Simulation summary

cesium praseodymium selenide CsPrSe₂ in R3̄m, rhombohedral; r²SCAN+rVV10; volumetric mass density: 5.16 g/cm^3; E_hull (compound itself excluded from the hull): -121 meV/atom
PdZn₃ intermetallic in I4/mmm, tetragonal, (111) face; DFT-r2SCAN; surface energy per unit area: 1.27 J/m^2
Sr₃Au₈Sn₃ intermetallic in Pnnm, orthorhombic, (231) face; DFT-r2SCAN; E_vac − EF: 3.79 eV
AlGePo in R3̄m, rhombohedral; DFT-HSE06; computed energy band gap: 0.65 eV
AlTeI (010) surface in Pnma, orthorhombic; r²SCAN+rVV10; ionization energy: 6.15 eV
calcium nickel rhenium oxide Ca₇Ni₁₂ReO₃₂ in Cm, monoclinic; r²SCAN+U; atomic volume: 11.2 Å³ per atom
magnesium scandium telluride MgSc₂Te₄ in C2/m, monoclinic; r²SCAN+rVV10; computed Eg (direct): 0.83 eV
magnesium tantalum nitride MgTa₂N₄ in Cmcm, orthorhombic, interstitial F atom (Fᵢ); DFT-r2SCAN (remark: with one N atom pushed out of its site, may include the filling of a band, with the framework broken); binding energy of a single interstitial F atom: 1.40 eV